Calculated properties

According to r²SCAN on r²SCAN+rVV10 geometries, a surface As atom (bonded to 3 Ga; level with the surface's top heavy atom; one of 6 alike) of clean (110) surface of GaAs has a ground-state QTAIM charge of As of -0.60 e and a Bader charge of As with the core hole (hole charge included) of -0.66 e.